amorphous InGaZnO₄ quenched at 270 K/ps, Ga atom (bonded to 4 O; to 5 O without the defect; 2.32 Å from the defect) at an O vacancy (charge +2; the missing O was bonded to 3 In and 1 Ga; nearest metals In at 2.2 Å, In at 2.3 Å, Ga at 2.3 Å, In at 2.7 Å and In at 3.4 Å) by r2SCAN (remark: such values missed their lab check; a learned potential made the glass; the structure isn't a minimum in HSE06) => quadrupole interaction constant C_Q of the ⁷¹Ga nucleus 23.1 MHz, quadrupolar asymmetry parameter ηQ 0.28